First-principles data

* rutile TiO2, (001) film at -3% biaxial strain, space group P42/mnm: r2SCAN+rVV10 (remark: not checked against measurements) energy of the strained cell relative to the stress-free cell 72.1 meV per formula unit, mean of the two in-plane principal stresses (tension taken as positive) -13.0 GPa
* SrTiO$_3$ crystallized in a perovskite lattice, (001) film at +1% biaxial strain, space group Ima2: DFT-PBEsol (remark: not checked against measurements) energy of the strained cell relative to the stress-free cell 6.8 meV per formula unit, mean of the two in-plane principal stresses (tension taken as positive) 2.0 GPa